compound & space group & case & functional & remark & result \\
\hline
ZrVS4 & Pc & (010) surface, 12.0 Å film & hybrid DFT (HSE06) & - & magnetization M 0.2 μB/atom \\
Ti4PdAu & P4/mmm & - & PET-OMat-S (machine-learned potential) & - & V/N 17 Å³ per atom \\
As$_{2}$S$_{2}$O & C2 & - & rev-vdW-DF2 & doubtful & lattice parameter a 9.962 Å; unit cell dimension b 4.435 Å; c-axis length 5.540 Å; average distance from O to its 2 nearest neighbors 1.866 Å \\
AlB2-type yttrium diboride & - & $\mathrm{Cr_{Y}}$, 1 in 8 & SevenNet-l3i5 (machine-learned potential) & - & ΔE$_{sub}$ 1.4 eV \\
(110)-oriented Ba$_{5}$Sr$_{4}$Mg surface & P4/mmm & 12.3 Å film & hybrid DFT (HSE06) & doubtful & average DOS within approximately ±0.2 eV of the Fermi level 1.110 states/eV per atom \\
Ge$_{7}$Si$_{2}$C$_{3}$ & Cm & $\mathrm{V_{C}}^{0}$ (site 2 of 3), 36-atom cell & DFT-PBEsol & - & average DOS within approximately ±0.4 eV of the Fermi level 0.169 states/eV per atom \\
MnTe$_{2}$S$_{6}$ & C2/m & isolated sheet, 1 layer & rVV10 & - & ionisation energy 5.8 eV \\
RhPtNi2 & P4mm & - & mBEEF & - & magnetization M 0.7 μB/atom \\
(010)-oriented ordered PbS$_{0.25}$Se$_{0.25}$Te$_{0.5}$ surface & Cm & 8.8 Å film & hybrid DFT (HSE06) & - & EA 3.6 eV \\
(11$\bar{2}$0)-oriented La$_{4}$Au$_{2}$Ag$_{3}$ surface & P$\bar{3}$m1 & 10.2 Å film & DFT (r2SCAN) & - & average DOS within approximately ±0.2 eV of the Fermi level 0.948 states/eV per atom \\
CaMgBi & I4/mmm & - & PET-OMat-S (machine-learned potential) & without LO-TO splitting & highest Γ-point phonon frequency 214 cm-1 \\
(010)-oriented Cu$_{2}$SiSe$_{3}$ surface & Imm2 & 11.5 Å film & DFT-PBEsol & - & vacuum work function 4.5 eV \\
(010)-oriented CsTlCu$_{2}$Cl$_{4}$ surface & I222 & 7.9 Å film & HISS & - & computed minimum direct band gap 5.282 eV \\
CoSn & - & (10$\bar{1}$0) surface slab, about 10 Å thick, with Pb for the outermost Sn & DFT-PBEsol & - & average distance from each atom to its closest neighbor 2.496 Å; z$_{max}$ − z$_{min}$ of the atomic positions 8.736 Å; minimum distance d$_{min}$ from a substitution site to any atom in the rest of the slab 2.566 Å \\
BaAuSn & - & (100) surface slab, about 10 Å thick (on the ordered crystal's own axes), with Ge for the outermost Sn & DFT-PBEsol & - & average distance from each atom to its closest neighbor 2.840 Å; z$_{max}$ − z$_{min}$ of the atomic positions 7.445 Å; minimum distance d$_{min}$ from a substitution site to any atom in the rest of the slab 2.555 Å \\
Nb$_{6}$NiCu & I4/mmm & $\mathrm{V_{Cu}}^{0}$, 32-atom cell & hybrid DFT (HSE06) & - & average DOS within approximately ±0.4 eV of the Fermi level 0.756 states/eV per atom \\
BaAu3Si & P21/m & Sn substituting for Si, 1 in 6 & DFT (r2SCAN) & - & lattice parameter a 4.709 Å; unit cell dimension b 9.306 Å; c-axis length 5.314 Å; ⟨d$_{NN}$⟩ (dopant site, 6-fold coordination) 2.741 Å; relative change in volume per atom 2.389 % \\
(001)-oriented YGe surface & I4$_{1}$/amd & 21.3 Å film & PET-MAD-S 1.6 (machine-learned potential) & - & surface energy per unit area 1.0 J m-2 \\
Sn$_{2}$Si$_{4}$C$_{3}$Ge$_{3}$ & P1 & $\mathrm{V_{C}}^{0}$ (next to 3 Si), 24-atom cell & vdW-DF2 & - & average DOS within approximately ±0.4 eV of the Fermi level 0.201 states/eV per atom \\
CoNiCuAl3 & P4mm & (110) surface, 6.1 Å film & SOGGA & - & magnetization M 0.1 μB/atom \\
(101)-oriented Sc$_{8}$InS$_{4}$ surface & I4/m & 3.4 Å film & DFT (r2SCAN) & - & average distance from each atom to its closest neighbor 2.597 Å; film thickness t from the outermost nuclear positions 2.542 Å; shortest interatomic distance 2.519 Å \\
K$_{2}$PbHfSe$_{4}$ & P2/m & $\mathrm{K_{Pb}}^{0}$, 32-atom cell, from the pure elements & hybrid DFT (HSE06) & doubtful: it includes the strain energy of another functional's geometry & formation enthalpy 0.0 eV \\
Ca$_{5}$ZnO$_{6}$ & C2/m & - & SevenNet-0 (machine-learned potential) & - & V/N 13 Å³ per atom \\
(010)-oriented Y$_{5}$TiN$_{6}$ surface & C2/m & 5.0 Å film & hybrid DFT (HSE06) & - & average DOS within approximately ±0.2 eV of the Fermi level 0.208 states/eV per atom \\
Cu$_{2}$HgSiS$_{2}$TeSe & P1 & - & DFT (r2SCAN) & - & mixing enthalpy with respect to C2 Cu$_{2}$HgSiS$_{2}$Se$_{2}$ and C2 Cu$_{2}$HgSiS$_{2}$Te$_{2}$ 5.139 meV/atom \\
Pb$_{2}$AlNbO$_{6}$ & Fm$\bar{3}$m & $\mathrm{Bi_{Pb}}$, 1 in 8 & hybrid DFT (HSE06) & - & computed largest E$_{g}$ near the Fermi energy 2.200 eV; computed energy gap between occupied and unoccupied states 1.074 eV; net spin magnetisation per cell 1 μB; maximum atom-resolved spin moment 0.481 μB \\
rock-salt SnSe & Fm-3m & Li substituting for Sn, 1 in 16 & SCAN+rVV10 & doubtful: it includes the strain energy of another functional's geometry & ΔE$_{sub}$ -1.7 eV \\
Cs4ClI3 & Cmmm & neutral Cl interstitial, 32-atom cell & DFT (r2SCAN) & - & maximum host-atom displacement 0.393 Å \\
(110)-oriented Ta$_{3}$WMn$_{2}$ surface & P4/mmm & 8.7 Å film & DFT-PBEsol & - & average DOS within approximately ±0.2 eV of the Fermi level 0.907 states/eV per atom \\
(100)-oriented UCuBi$_{2}$ surface & P4/nmm & 9.0 Å film & HISS & not the ground state; doubtful: it includes the strain energy of another functional's geometry & surface energy per unit area 0.5 J m-2 \\
Ba$_{4}$Ag$_{2}$O & P2$_{1}$/m & $\mathrm{V_{Ag}}^{0}$ (site 1 of 2), 28-atom cell, from the pure elements & DFT-PBEsol & - & formation enthalpy 0.4 eV \\
MnPdO$_{4}$ & C2/m & isolated sheet, 1 layer & rVV10 & not the ground state & magnetization M 0.5 μB/atom \\